Compound  Symmetry  experiment  Theory  Result
B2 CsH  -  CsH (Fm-3m): density 3410 kg/m³ (298 K), cohesive energy 1.78 eV per atom (atomization energy per formula unit)  r2SCAN meta-GGA  theoretical density 4.01 g/cm3; energy above the lowest-energy combination of other phases 15 meV/atom; cohesive energy of the solid 1.75 eV/atom
AcPtGa  P6̄2m, No. 189  -  r2SCAN meta-GGA  theoretical density 11.55 g/cm3; energy above the lowest-energy combination of other phases 39 meV/atom; cohesive energy of the solid 5.04 eV/atom; electronic DOS g(E_F) 0.55 per eV per atom
CsCl-type SrTe  Pm-3m  SrTe (Fm-3m): cohesive energy 660 kJ/mol (heats of formation); SrTe (rock-salt, Fm-3m): density 4.83 g/cm³  r²SCAN+rVV10  theoretical density 5.37 g/cm3; energy above the lowest-energy combination of other phases 250 meV/atom; cohesive energy of the solid 4.01 eV/atom
CsZrTe₂  R3̄m, No. 166  -  r²SCAN+rVV10  theoretical density 5.81 g/cm3; energy above the lowest-energy combination of other phases 53 meV/atom; cohesive energy of the solid 4.11 eV/atom; electronic DOS g(E_F) 0.55 per eV per atom
ZrSnS₄  P3̄m1, No. 164  -  r²SCAN+rVV10  theoretical density 4.09 g/cm3; energy above the lowest-energy combination of other phases 0 meV/atom; cohesive energy of the solid 4.78 eV/atom
Ca2TiO4  P21/c  -  r2SCAN meta-GGA  theoretical density 3.67 g/cm3; energy above the lowest-energy combination of other phases 24 meV/atom; cohesive energy of the solid 6.25 eV/atom
Cs₂NiF₆  Fm3̄m, No. 225  -  r²SCAN+U  theoretical density 4.14 g/cm3; energy above the lowest-energy combination of other phases -108 meV/atom
Ti₃Rh₉Pt₆H₂  C222, No. 21  -  r2SCAN meta-GGA  theoretical density 14.00 g/cm3; energy above the lowest-energy combination of other phases 15 meV/atom; cohesive energy of the solid 5.58 eV/atom; electronic DOS g(E_F) 0.86 per eV per atom